r2SCAN gives Al6Ag6Ca (#12) an a-axis length of 10.81 Å, a b-axis length of 9.046 Å and a cell parameter along the c axis of 5.376 Å. r²SCAN+D3(BJ) gives Sb_Se (site 5 of 7) in Pt4TiS3Se7 (#8) (doped with 7.14% antimony) an a-axis length of 12.49 Å, a b-axis length of 3.648 Å, a cell parameter along the c axis of 13.57 Å, an avg. dopant–NN distance (3 neighbors) of 2.660 Å and a ΔV_atom/V_atom of -0.883 %. r2SCAN predicts that V substituting for Si in HfSiO4 (I41/amd) (1 in 8) has an a-axis length of 6.603 Å, a cell parameter along the c axis of 6.010 Å, an avg. dopant–NN distance (4 neighbors) of 1.756 Å and a ΔV_atom/V_atom of 1.288 %. PBEsol predicts that ZnPd2Mg (#123) has an a-axis length of 4.105 Å, a cell parameter along the c axis of 3.429 Å, a volumetric mass density of 8.695 g/cm3, an avg. NN distance r_NN of 2.674 Å and an average distance from Pd to its 12 nearest neighbors of 2.750 Å. HSE06 predicts that F substituting for O (next to 1 Al and 1 Si) in Ca3Al3Si2SbO14 (P321) (1 in 42) has an a-axis length of 8.029 Å, a cell parameter along the c axis of 4.968 Å, an avg. dopant–NN distance (2 neighbors) of 2.072 Å and a ΔV_atom/V_atom of 1.137 %. r2SCAN gives W2Ru3Ir3 (Pm) an a-axis length of 5.463 Å, a b-axis length of 4.370 Å and a cell parameter along the c axis of 5.482 Å. r2SCAN gives AlW2V3 (#123) an a-axis length of 3.124 Å and a cell parameter along the c axis of 8.860 Å. r2SCAN predicts that Sb substituting for Ga in V2GaC (P63/mmc) (1 in 8) has an a-axis length of 2.941 Å, a cell parameter along the c axis of 12.76 Å, an avg. dopant–NN distance (12 neighbors) of 2.832 Å and a ΔV_atom/V_atom of 1.434 %. PBEsol predicts that Br_Se (next to 3 Cr and 1 In) in CoCr4InSe8 (#119) (1 in every 16 substituted) has an a-axis length of 7.399 Å, a cell parameter along the c axis of 10.47 Å, an avg. dopant–NN distance (4 neighbors) of 2.704 Å and a ΔV_atom/V_atom of 0.796 %. r2SCAN gives NiIr3Si2 (#26) an a-axis length of 3.917 Å, a b-axis length of 7.470 Å and a cell parameter along the c axis of 5.305 Å. r2SCAN gives Zr2ScMg (#99) an a-axis length of 3.219 Å, a cell parameter along the c axis of 9.008 Å, a volumetric mass density of 4.477 g/cm3, an avg. NN distance r_NN of 3.189 Å and a minimum interatomic distance of 3.176 Å. r²SCAN+rVV10 gives Sb substituting for Te (site 3 of 3) in SnGe2Te3 (P3m1) (8.33% Sb) an a-axis length of 4.203 Å, a cell parameter along the c axis of 11.25 Å, an avg. dopant–NN distance (3 neighbors) of 2.770 Å and a ΔV_atom/V_atom of -0.975 %. r2SCAN predicts that As_Al in Al2Nb3C (#213) (1 in every 8 substituted) has an a-axis length of 7.084 Å, an avg. dopant–NN distance (12 neighbors) of 2.887 Å and a ΔV_atom/V_atom of -0.337 %. HSE06 gives Se_O (site 1 of 4) in Ti2HfMgO7 (#5) (1 in every 21 substituted) an a-axis length of 6.372 Å, a b-axis length of 8.954 Å, a cell parameter along the c axis of 5.208 Å, an avg. dopant–NN distance (3 neighbors) of 2.522 Å and a ΔV_atom/V_atom of 2.360 %. r2SCAN gives Cd2Pb4Se5Te (#164) an a-axis length of 4.297 Å and a cell parameter along the c axis of 21.06 Å. r2SCAN predicts that Hf2Ta2C3N (Pmmm) has an a-axis length of 3.219 Å, a b-axis length of 4.482 Å and a cell parameter along the c axis of 6.442 Å.